Simulation summary

1. cubic rubidium hexabromostannate(IV), +1% biaxial (110) strain at constant perpendicular cell length: DFT-PBE (remark: doubtful) hole mass (harmonic mean over directions) 1.386 m_e
2. 3C-carborundum (F-43m), +1.5% strain along [110], no Poisson relaxation: GFN1-xTB (tight binding) hole mass (harmonic mean over directions) 0.722 m_e, energy relative to the unstrained cell 3.196 meV/atom, uniaxial stress, positive in tension 5.985 GPa [observed: unstrained SiC (3C, F-43m): hole mass 0.45 m_e]
3. Al3Ga3P2As4 (P3m1), +2.25% shear deformation between [1-100] and [0001]: DFT-PBE hole mass (harmonic mean over directions) 0.207 m_e
4. TiZnCl6 (R-3): DFT (LDA) hole mass (harmonic mean over directions) 0.871 m_e
5. CSi2O6 (C222): DFT-PBEsol (remark: doubtful) hole mass (harmonic mean over directions) 2.403 m_e
6. GeSiO4 (I4_1/amd): DFT-PBEsol hole mass (harmonic mean over directions) 1.472 m_e
7. Ge2Si3 (C2/m): LAK hole mass (harmonic mean over directions) 0.190 m_e
8. Al2GaYN4 (P3m1), at the lattice parameters of ScGaAl2N4: DFT-PBE hole mass (harmonic mean over directions) 0.810 m_e
9. ZrHf3O8 (P-42m): DFT-PBE (remark: doubtful) hole mass (harmonic mean over directions) 1.348 m_e
10. CeOSe (F-43m): r²SCAN+D3(BJ) hole mass (harmonic mean over directions) 1.218 m_e, elastic constant C11 156.7 GPa, elastic constant C12 65.42 GPa, elastic constant C44 -628.3 GPa
11. GeSi5C5Sn (R3), +2% biaxial strain in the (0001) plane: MS2 (remark: doubtful) hole mass (harmonic mean over directions) 0.671 m_e
12. Ge5SiN8 (I-4): DFT-PBEsol (remark: doubtful) hole mass (harmonic mean over directions) 1.419 m_e
13. Al3InN4 (Cm): PBE+D3(BJ) (remark: doubtful) hole mass (harmonic mean over directions) 0.823 m_e
14. NbTaAg2O6 (R3): DFT-PBE (remark: doubtful) hole mass (harmonic mean over directions) 2.089 m_e
15. h-boron nitride, +2% biaxial (0001) strain at constant perpendicular cell length: rev-vdW-DF2 (remark: doubtful) hole mass (harmonic mean over directions) 0.954 m_e
16. CuK5Sb2 (R-3m), ε_biax = +1.2% in the (0001) plane: DFT-PBEsol (remark: doubtful) hole mass (harmonic mean over directions) 1.024 m_e